Calculated properties

According to r²SCAN+rVV10 with HSE06 band edges, tetragonal BaTe3(100) deposited on hexagonal MoSe2(0001) has a valence band offset of the film with respect to the substrate of -0.413 eV and a conduction band offset of the film with respect to the substrate of -0.432 eV.

According to r²SCAN+rVV10 with HSE06 band edges, orthorhombic AlGaN2(010) [wurtzite (10-10)] deposited on monoclinic MgWO4(010) has a valence band offset of the film with respect to the substrate of 2.32 eV and a conduction band offset of the film with respect to the substrate of 1.90 eV.

According to r²SCAN+rVV10 with HSE06 band edges, SnSe(100) (Pnma) deposited on rhombohedral La4Ti3O12(0001) has a valence band offset of the film with respect to the substrate of 2.38 eV and a conduction band offset of the film with respect to the substrate of -1.14 eV.

According to r²SCAN+rVV10 with HSE06 band edges, cubic ZrO2(111) deposited on cubic SrSe(100) has a valence band offset of the film with respect to the substrate of -2.30 eV and a conduction band offset of the film with respect to the substrate of -0.249 eV.

At the r²SCAN+rVV10 with HSE06 band edges level, monoclinic NdSe2(100) deposited on tetragonal Cu2ZnSnSe4(001) (remark: 4f levels left out) shows a valence band offset of the film with respect to the substrate of -0.0210 eV and a conduction band offset of the film with respect to the substrate of -0.340 eV.

According to r²SCAN+rVV10 with HSE06 band edges, tetragonal La2Pd2O5(110) deposited on orthorhombic SiS2(100) has a valence band offset of the film with respect to the substrate of 2.83 eV and a conduction band offset of the film with respect to the substrate of 1.82 eV.

According to r²SCAN+rVV10 with HSE06 band edges, hexagonal MoTe2(0001) deposited on trigonal MgCl2(0001) has a valence band offset of the film with respect to the substrate of 3.89 eV and a conduction band offset of the film with respect to the substrate of -1.90 eV.

At the r²SCAN+rVV10 with HSE06 band edges level, rhombohedral NaScO2(0001) deposited on trigonal Rb2PtC2(10-10) shows a valence band offset of the film with respect to the substrate of -1.65 eV and a conduction band offset of the film with respect to the substrate of 2.65 eV.

At the r²SCAN+rVV10 with HSE06 band edges level, orthorhombic BaCl2(001) deposited on orthorhombic BaSi2O5(100) shows a valence band offset of the film with respect to the substrate of 0.0860 eV and a conduction band offset of the film with respect to the substrate of -0.344 eV.

According to r²SCAN+rVV10 with HSE06 band edges, F-43m GaAs(110) on F-43m InP(100), fit 2 has a valence band offset of the film with respect to the substrate of 0.943 eV and a conduction band offset of the film with respect to the substrate of 0.867 eV. In the lab, the interface of InP with GaAs shows a conduction band offset of 0.43 eV (in size).

According to r²SCAN+rVV10 with HSE06 band edges, M'-GdTaO4(001) deposited on cubic SrTiO3(110) (remark: 4f levels left out) has a valence band offset of the film with respect to the substrate of -0.810 eV and a conduction band offset of the film with respect to the substrate of 1.46 eV.

At the r²SCAN+rVV10 with HSE06 band edges level, P31c Si3N4(10-10) on Pnma CaSnO3(001) shows a valence band offset of the film with respect to the substrate of 2.47 eV and a conduction band offset of the film with respect to the substrate of 4.40 eV.